1. SrYKSe3 in Cmcm: r2SCAN me* 0.63 m₀
2. La5BiSe4 in I4/m: PET-OMat-S (machine-learned potential) polycrystalline shear modulus in the Voigt-Reuss-Hill approximation 26.44 GPa, E_VRH 69.23 GPa, stiffness matrix element C11 130.5 GPa, stiffness matrix element C12 36.26 GPa, stiffness matrix element C13 15.96 GPa, stiffness matrix element C33 146.9 GPa
3. In3PAs2 in Pm, Pm order with 50% unlike pairs: BLYP (remark: doubtful: it includes the strain energy of another functional's geometry) E − E(Pm order, 44% unlike pairs) 0.696 meV/atom
4. Al4Ta3NbO16 in C2: HSE06+BSE EB of the lowest-lying direct exciton 0.798 eV, n at 589 nm including e–h interaction 2.230
5. Sc3Ti2N4 in R-3m: N12 near-Fermi-level density of states (DOS, window half-width ≈ 0.2 eV) 0.408 states/eV per atom
6. K2BaIrO4 in I-4m2, +2% (001) biaxial strain: SCAN largest on-site spin moment 1.655 μ_B
7. In4MgS3 in P2/c: PBEsol enthalpy of formation -0.31 eV/atom
8. MgCd2Hg2Te5 in Imm2: r2SCAN V/N 35.1 Å3/atom
9. Hf3Pt2NiSi3 in P3m1: PBEsol (remark: without LO-TO splitting) highest-frequency Γ mode without LO–TO splitting 314 cm^-1
10. NiAl2 in Fm-3m: LDA V/N 14.3 Å3/atom
11. LaPt2Zn2 in P4/mmm: optPBE-vdW enthalpy of formation -0.84 eV/atom
12. TaTcIrAl in P-43m: LDA near-Fermi-level density of states (DOS, window half-width ≈ 0.4 eV) 0.263 states/eV per atom